First-principles data

AlSbO$_{3}$ (space group No. 160) was studied in r²SCAN+rVV10, where its V/N equals 11 Å³/atom.

Within PBEsol against the same mixture relaxed again, LiCu2Si (space group Fm-3m) (compare: mixture) is found to have a PBEsol decomposition energy ΔE$_{decomp}$ (compound minus competing-phase mixture) of -6 meV atom⁻¹.

pyrophanite (MnTiO$_{3}$) (ion: Cu, by: interstitial, directions: 1) was studied in r²SCAN+U (on a learned potential's structures, which DFT didn't relax again where its forces were small, with any size correction from that potential's own relaxations), where its diffusion barrier of interstitial copper along the most favourable path equals 1.229 eV.

Within r²SCAN+rVV10, Cu$_{2}$CdSn$_{3}$S$_{8}$ (space group No. 166) is found to have a V/N of 21 Å³/atom.